Calculated properties

## CoAl₂ [P-3m1, no. 164]
DFT (PBEsol) results
a-axis lattice constant: 2.758 angstrom
unit-cell parameter c: 6.062 angstrom

## In3GaAl2N6 [P1], C substituting for N (site 2 of 6), 1 in 12
DFT (r2SCAN) results
a-axis lattice constant: 3.287 angstrom
lattice parameter b: 5.414 angstrom
unit-cell parameter c: 8.988 angstrom
d_avg (doped site to nearest atom): 1.924 angstrom
ΔV_atom/V_atom: 0.835 %

## TiWO₄ [I-4m2, no. 119]
DFT (r2SCAN) results
a-axis lattice constant: 3.901 angstrom
unit-cell parameter c: 8.613 angstrom
calculated density: 7.491 g cm⁻³
⟨dNN⟩: 1.952 angstrom
separation of the closest pair of atoms: 1.951 angstrom

## In₅AlAs₆ [P1, no. 1], Sn substitutional on In (SnIn) (site 2 of 5), 1/10 substitution
DFT (r2SCAN) results
a-axis lattice constant: 4.294 angstrom
lattice parameter b: 7.420 angstrom
unit-cell parameter c: 11.32 angstrom
average distance from the dopant site to its 4 nearest neighbors: 2.653 angstrom
ΔV_atom/V_atom: 1.429 %

## Y₃Si₂I [P-3m1, no. 164], P substitutional on Si (PSi), 1/8 substitution
DFT (PBEsol) results
a-axis lattice constant: 4.136 angstrom
unit-cell parameter c: 10.55 angstrom
average distance from the dopant site to its 6 nearest neighbors: 2.816 angstrom
ΔV_atom/V_atom: -0.625 %

## ordered WS₁.₅Te₀.₅ [P3m1, no. 156], As substitutional on S (AsS) (site 3 of 3), 1/12 substitution
PBE+D3(BJ) results
a-axis lattice constant: 3.250 angstrom
unit-cell parameter c: 12.39 angstrom
average distance from the dopant site to its 3 nearest neighbors: 2.551 angstrom
ΔV_atom/V_atom: -0.040 %

## BaFe₂Al₉ [P6/mmm, no. 191]
DFT (PBEsol) results
a-axis lattice constant: 7.932 angstrom
unit-cell parameter c: 3.909 angstrom
experiment: a = 8.04, c = 3.89 Å (single crystal, X-ray diffraction)

## ordered GaP₀.₈As₀.₂ [I-4, no. 82]
DFT (PBE) results
a-axis lattice constant: 8.778 angstrom
unit-cell parameter c: 5.553 angstrom